1. Si$_{3}$CSn$_{2}$ [Cm, monoclinic], (010) surface, 3.8 Å thick: DFT-PBEsol surface energy per unit area 0.84 J/m²
2. InGa$_{2}$AlO$_{6}$ [C2/c, monoclinic], (100) surface, 9.3 Å thick: vdW-DF2 (remark: doubtful: it includes the strain energy of another functional's geometry) surface energy per unit area 1.36 J/m²
3. HfNbPd [P4/nmm, tetragonal], (100) surface, 5.1 Å thick: BEEF-vdW (remark: doubtful: it includes the strain energy of another functional's geometry) surface energy per unit area 2.20 J/m²
4. Ga2SnBi2 [I4/mmm], (101) surface, 11.2 Å film: MACE-MPA-0 (machine-learned potential) surface energy per unit area 0.31 J/m²
5. TiVC$_{2}$ [P6$_{3}$/mmc, hexagonal], (11$\bar{2}$0) surface, 6.0 Å thick: DFT-PBEsol surface energy per unit area 3.38 J/m²
6. Mg5Zn [P-6m2], (11-20) surface, 9.4 Å film: DFT-PBEsol surface energy per unit area 0.77 J/m²
7. AlB2-type MoB$_{2}$, (11$\bar{2}$0) surface, 6.0 Å thick: optB86b-vdW (remark: doubtful: it includes the strain energy of another functional's geometry) surface energy per unit area 2.53 J/m²
8. Mg4LaIr2 [P42/mnm], (100) surface, 8.4 Å film: DFT (LDA) (remark: doubtful: it includes the strain energy of another functional's geometry) surface energy per unit area 1.42 J/m²
9. Nb$_{2}$Sn [I4/mmm, tetragonal], (001) surface, 18.1 Å thick: MACE-MPA-0 (machine-learned potential) surface energy per unit area 2.75 J/m²
10. Ca$_{3}$Ga$_{2}$Ge$_{4}$ [C2/m, monoclinic], (010) surface, 8.2 Å thick: DFT-HSE06 (remark: doubtful: it includes the strain energy of another functional's geometry) surface energy per unit area 0.85 J/m²
11. NiAs-type NiS, (10$\bar{1}$0) surface, 8.8 Å thick: DFT-PBEsol surface energy per unit area 0.64 J/m²
12. PdIrTe$_{3}$ [Cmc2$_{1}$, orthorhombic], (010) surface, 10.4 Å thick: DFT-HSE06 (remark: doubtful: it includes the strain energy of another functional's geometry) surface energy per unit area 0.61 J/m²